Computed values

At the DFT-r2SCAN level, LiRhZnSn (F-43m) shows a crystallographic density Dx of 8.06 g/cm3, an E_hull (compound itself excluded from the hull) of 12 meV per atom, a cohesive energy (E_coh) of 3.39 eV atom⁻¹ and a density of states at the Fermi level of 0.35 per eV per atom.
According to DFT-r2SCAN, a (102)-oriented surface of Ca2HgGa (Pmc21) (remark: on the CaGa side of (102), N next to Ca, H to Ca and Ga) has an energy barrier for dissociating gaseous NH3 on the surface (r²SCAN) of 0.16 eV, an Ea(NH3* dissociation, r2SCAN) of 1.00 eV, a r2SCAN saddle-point energy for NH3 dissociation of 0.16 eV and an E_ads(dissociated NH3, adjacent fragments, r2SCAN) of -1.05 eV.
According to DFT-r2SCAN, a (110)-oriented surface of GaAlTeO6 (P42nm) has a surface energy of 1.43 J m⁻².
According to r²SCAN+rVV10, HgTiO3 (R3c) has a crystallographic density Dx of 8.64 g/cm3 and a cohesive energy (E_coh) of 5.00 eV atom⁻¹.
At the r²SCAN+rVV10 level, alpha-SrSiO3 shows a theoretical energy gap of 5.25 eV.
At the DFT-r2SCAN level, a (013)-oriented surface of Ac3Cu4Ge4 (Immm) shows a workfunction of 2.94 eV.
According to r²SCAN+U, Cu3Ti2Ta2O12 (Pn-3) has a V/N of 10.8 A^3/atom.
According to DFT-r2SCAN, the (111) surface of Ag2TeO3 (P21/c) has a surface energy of 0.37 J m⁻².
According to DFT-HSE06, BaSiO3 (Pnma) has a theoretical minimum direct band gap of 5.38 eV and a theoretical Eg (with SOC) of 5.32 eV.
At the DFT-r2SCAN level, Ba3Ta3O10 (Cmcm) shows an incompressibility of 130 GPa.
At the r²SCAN+rVV10 level, CuMg2AlSe4 (Pmn21) shows a magnetic moment of 0.00 μB/atom.
At the DFT-r2SCAN level, IrCuBe2 (Fm-3m) shows a V/N of 10.2 A^3/atom.
According to mBJ, KBaNbS4 (Pnma) has a theoretical TB-mBJ direct–fundamental bandgap difference ΔEg of 0.00 eV.
According to DFT-r2SCAN, the (0001) surface of K2Zr6C3O6 (P-31m) has a workfunction of 1.98 eV.
At the BEEF-vdW level, Li9RhPt6Al20 (C2/m) shows a crystallographic density Dx of 6.00 g/cm3, an E_hull (compound itself excluded from the hull) of 8 meV per atom and a density of states at the Fermi level of 0.15 per eV per atom.
According to DFT-HSE06, TlSc23Se24S24 (P1) has a theoretical energy gap of 1.34 eV.